formula & space group & system & theory & remark & result \\
\hline
MgGeN2 & R-3m, rhombohedral & under biaxial strain of -1.5% in the (10-10) plane & PET-OMAD-S (machine-learned potential) & - & elastic strain energy 6.367 meV per atom; ⟨σ_∥⟩ (tension positive) -7.293 GPa \\
BaPb3O4 & I4mm, tetragonal & -0.75% uniaxial strain parallel to [100] & GGA-PBEsol & - & elastic strain energy 0.297 meV per atom; σ (uniaxial, tension positive) -0.619 GPa \\
Ba4Zr3PbO12 & Im-3m, cubic & +0.8% uniaxial strain parallel to [111] & GGA-PBEsol & - & elastic strain energy 0.588 meV per atom; σ (uniaxial, tension positive) 1.586 GPa \\
LiCa2PSe & P4/mmm, tetragonal & (001) biaxial strain, ε_∥ = -4.5%, ε_⊥ = 0 & LAK & - & elastic strain energy 52.58 meV per atom; ⟨σ_∥⟩ (tension positive) -7.737 GPa \\
CuAl2-type Ta2Ni & I4/mcm & +1% biaxial strain in the (100) plane & SevenNet-l3i5 (machine-learned potential) & - & elastic strain energy 1.816 meV per atom; ⟨σ_∥⟩ (tension positive) 1.815 GPa \\
Mg2SnS3O & Cm & +3.6% shear strain between [001] and [010] & r²SCAN+D3(BJ) & - & elastic strain energy 1.643 meV per atom; shear stress σ_s 0.697 GPa \\
infinite-layer CaCuO2 & - & under biaxial strain of +0.8% in the (110) plane & PET-OMat-S (machine-learned potential) & - & elastic strain energy 1.241 meV per atom; ⟨σ_∥⟩ (tension positive) 2.029 GPa \\
K2CdSnS4 & I-42m & +0.5% biaxial strain in the (110) plane & GGA-PBEsol & - & elastic strain energy 0.239 meV per atom; ⟨σ_∥⟩ (tension positive) 0.306 GPa \\
PtNiCuAl3 & P3m1, trigonal & +1.2% uniaxial strain parallel to [1-100] & r²SCAN & doubtful & elastic strain energy 0.401 meV per atom \\
ordered Hg0.2Zn0.8S & I-4, tetragonal & under biaxial strain of +0.8% in the (001) plane & r²SCAN+SOC & - & elastic strain energy 0.673 meV per atom; ⟨σ_∥⟩ (tension positive) 0.649 GPa \\
β′-MoO3 & - & under biaxial strain of +2% in the (001) plane & GGA-PBEsol & - & elastic strain energy 2.451 meV per atom; ⟨σ_∥⟩ (tension positive) 1.454 GPa \\
InGeS3 & C2/m, monoclinic & under biaxial strain of -2% in the (001) plane & r²SCAN+D3(BJ) & - & elastic strain energy 4.439 meV per atom; ⟨σ_∥⟩ (tension positive) -1.561 GPa \\